First-principles data

Zr₅Pb₃Sb in P6₃/mcm, hexagonal, Mg dopant on a Pb site (MgPb), 1 in 12
functional: PET-OMat-S (machine-learned potential)
ΔE_sub: 1.1 eV

NiSi in Pmmn, orthorhombic, Bi dopant on a Si site (BiSi), 1 in 16
functional: BLYP
remark: doubtful: it includes the strain energy of another functional's geometry
ΔE_sub: 3.1 eV

cubic spinel ZnGa₂O₄, Zr dopant on a Ga site (ZrGa), 1 in 8
functional: LDA
remark: doubtful: it includes the strain energy of another functional's geometry
ΔE_sub: -1.5 eV

Hf7C3 in R-3m, Ta substituting for Hf (site 4 of 4), 1 in 28
functional: r2SCAN
ΔE_sub: 0.3 eV